First-principles data

BaCaMgWN4 [P-1]; Boltzmann equation in r2SCAN; relative coherence contribution to the lattice thermal conductivity at 300 K (BTE, r2SCAN): 7.88 %; max-to-min anisotropy ratio of the phonon thermal conductivity at 300 K from r²SCAN BTE calculations: 1.85; minimum over directions of the lattice thermal conductivity κl at 300 K from r2SCAN Boltzmann transport: 2.95 W/m·K; average frequency-normalised phonon broadening at 300 K at the r2SCAN level: 1.6 %; average lattice thermal conductivity at 300 K from the Boltzmann transport equation with r2SCAN: 4.36 W/m·K